triclinic Mn2Na3O5 (P1) by r2SCAN+U → theoretical smallest direct gap 1.19 eV
CaCuP (P63/mmc) by HSEsol → theoretical smallest direct gap 1.45 eV, density ρ 4.14 g/cm3, energy above the lowest-energy combination of other phases -144 meV/atom
2H-SSeW (P6_3mc) by r2SCAN+rVV10 → E_form -0.75 eV atom⁻¹
La2CrTcO8 (P-1) by DFT-r2SCAN → E_form -2.55 eV atom⁻¹
tetragonal CrNi6Si (P4/mmm) by DFT-r2SCAN → mean atomic volume 10.8 A^3/atom
orthorhombic P2SSe2 (Cmc2_1) by vdW-DF3-opt2 → E_form -0.04 eV atom⁻¹
δ-AlHO2 (Pmn2_1) by HSE06+D3 → theoretical smallest direct gap 8.17 eV, density ρ 3.62 g/cm3, energy above the lowest-energy combination of other phases 23 meV/atom [expt.: density 3.533 g/cm³ (δ)]
tetragonal Fe2O6Sb (P4_2/mnm) by r2SCAN+U → magnetic moment 0.00 Bohr magnetons per atom
double perovskite Ca2FeO6Os by DFT-PBE → mean atomic volume 11.6 A^3/atom
hexagonal BaP2Zn2 (P6_3/mmc) by DFT-r2SCAN → magnetic moment 0.00 Bohr magnetons per atom
rhombohedral Fe15Th2W2 (R-3m) by DFT-r2SCAN → mean atomic volume 14.4 A^3/atom
alpha-Br3Sb by r2SCAN+rVV10 → magnetic moment 0.00 Bohr magnetons per atom